{"formula": "Li4AgNp3Se8", "sg": "R-3m", "xc": "DFT (r2SCAN)", "ΔHf [eV per atom]": -1.47}
{"formula": "Ti₆Pd₅Au", "sg": "#65", "xc": "DFT (r2SCAN)", "ΔHf [eV per atom]": -0.53}
{"formula": "NaAm₅Se₈", "sg": "#82", "xc": "r2SCAN+rVV10", "ΔHf [eV per atom]": -1.80}
{"formula": "TaNi₂Se₂S", "sg": "#11", "xc": "r2SCAN+rVV10", "ΔHf [eV per atom]": -0.66}
{"formula": "Th₂H₂TeSe₂", "sg": "#166", "xc": "r2SCAN+rVV10", "ΔHf [eV per atom]": -1.44}
{"formula": "CaBiGaO₄", "sg": "#63", "xc": "DFT (r2SCAN)", "ΔHf [eV per atom]": -2.08}
{"formula": "Mg6CoTe2", "sg": "P-62m", "xc": "DFT (r2SCAN)", "ΔHf [eV per atom]": -0.31}
{"formula": "Ni₅AlSi", "sg": "#123", "xc": "DFT (r2SCAN)", "ΔHf [eV per atom]": -0.40}
{"formula": "C30H34O2", "sg": "P-1", "xc": "r2SCAN+rVV10", "ΔHf [eV per atom]": -0.12}
{"formula": "Ca₃Sn₄", "sg": "#71", "xc": "DFT (r2SCAN)", "ΔHf [eV per atom]": -0.57}
{"formula": "Rh₂PdSi", "sg": "#123", "xc": "DFT (r2SCAN)", "ΔHf [eV per atom]": -0.50}
{"formula": "Zr₆CO", "sg": "#163", "xc": "DFT (r2SCAN)", "ΔHf [eV per atom]": -1.00}
{"formula": "MgCr₂V₂S₈", "sg": "#44", "xc": "DFT (r2SCAN)", "ΔHf [eV per atom]": -1.11}
{"formula": "Nb₄VSn₂", "sg": "#166", "xc": "DFT (r2SCAN)", "ΔHf [eV per atom]": -0.12}
{"formula": "Ca2ScAg3", "sg": "P4/mmm", "xc": "DFT (r2SCAN)", "ΔHf [eV per atom]": -0.26}
{"formula": "HfPd₈Al₂", "sg": "#71", "xc": "DFT (r2SCAN)", "ΔHf [eV per atom]": -0.73}
{"formula": "Pd₄Ge", "sg": "#2", "xc": "DFT (r2SCAN)", "ΔHf [eV per atom]": -0.34}
{"formula": "CsH₂SI", "sg": "#51", "xc": "r2SCAN+rVV10", "ΔHf [eV per atom]": -0.79}
{"formula": "C₁₄H₁₂AgN₃O₅", "sg": "#2", "xc": "r2SCAN+rVV10", "ΔHf [eV per atom]": -0.17}
{"formula": "Cs₆K₃AlBi₄", "sg": "#194", "xc": "r2SCAN+rVV10", "ΔHf [eV per atom]": -0.57}
{"formula": "MgTiAgAu", "sg": "#216", "xc": "DFT (r2SCAN)", "ΔHf [eV per atom]": -0.28}
{"formula": "Ag₂Cu₂NpS₄", "sg": "#12", "xc": "DFT (r2SCAN)", "ΔHf [eV per atom]": -0.74}
{"formula": "LiCaLaS₃", "sg": "#62", "xc": "DFT (r2SCAN)", "ΔHf [eV per atom]": -2.20}
{"formula": "Ca2ErPaSb4", "sg": "P2/m", "xc": "r2SCAN+rVV10", "ΔHf [eV per atom]": -1.09}